Computed values

Calculations on Ru<sub>5</sub>WY<sub>2</sub>B<sub>2</sub> in P4/mbm with r2SCAN yield a nearest neighbours (Ru–B) of 2.24 Å, a nearest neighbours (W–Ru) of 2.66 Å and a nearest neighbours (Y–B) of 2.78 Å.
With r2SCAN+rVV10, we obtain for SrRa<sub>4</sub>Br<sub>10</sub> in I4/m a nearest neighbours (Sr–Br) of 3.24 Å and a nearest neighbours (Ra–Br) of 3.37 Å.
With r2SCAN, we obtain for GaRh<sub>4</sub>Sb in Cmcm a nearest neighbours (Rh–Ga) of 2.61 Å, a nearest neighbours (Rh–Sb) of 2.61 Å and a nearest neighbours (Rh–Rh) of 2.64 Å.
Calculations on Am2Ti2O5S2 in I4/mmm with r2SCAN yield a nearest neighbours (Ti–O) of 1.80 Å, a nearest neighbours (Am–O) of 2.48 Å and a nearest neighbours (Am–S) of 2.84 Å.
With r2SCAN, we obtain for NbRu in P4/mmm a nearest neighbours (Nb–Ru) of 2.74 Å.
With r2SCAN, we obtain for SnZnY<sub>2</sub>Ge in Pmmn a nearest neighbours (Zn–Ge) of 2.45 Å, a nearest neighbours (Zn–Sn) of 2.63 Å and a nearest neighbours (Y–Ge) of 2.95 Å.
With r2SCAN, we obtain for Pt<sub>5</sub>Rh<sub>6</sub>Ru in Immm a nearest neighbours (Rh–Pt) of 2.67 Å, a nearest neighbours (Ru–Rh) of 2.69 Å and a nearest neighbours (Pt–Pt) of 2.71 Å.
With r2SCAN, we obtain for Rh<sub>3</sub>LaBP in Cmcm a nearest neighbours (Rh–B) of 2.06 Å, a nearest neighbours (Rh–P) of 2.27 Å and a nearest neighbours (La–Rh) of 2.88 Å.